Computed values

When the initial uptake of (cyclopentadienyl)tris(dimethylamido)hafnium after the inhibitor acetic acid (100 Pa; a full layer wherever it stays) on bare copper(111) versus amorphous SiO$_2$, OH coverage 4.1 nm⁻² (precursor supplied at 10 Pa) is calculated with transition-state theory on optB88-vdW//r²SCAN+rVV10 (no better than guessing on published processes) (remark: r2SCAN+rVV10 missed its lab check on sticking probabilities; first steps on ideal surfaces, not a film's selectivity; one patch of a glass that a learned potential made; the slab has a lower form; this approach missed its lab check on selectivity; uptake on Cu(111) is rough; uptake on SiO2 may be too low), the log10 of the uptake rate on Cu(111) over that on SiO2 (150 °C) is -18.5.